DFT results

Compound  Case  Functional  Remark  Principal ⁶⁹Ga hyperfine value (smallest in size) [MHz]  Principal ⁶⁹Ga hyperfine value (middle in size) [MHz]  Principal ⁶⁹Ga hyperfine value (largest in size) [MHz]
GaN  substitutional gold impurity at the gallium site (Au_Ga), charge -1, spin 1/2, about C3v symmetry, nucleus: Ga with 4 N at 1.95 to 1.96 Å, 5.19 Å from the atom with the most spin  hybrid DFT (HSE06)  the isotropic part lacks core polarization  -4.89  -5.69  -5.69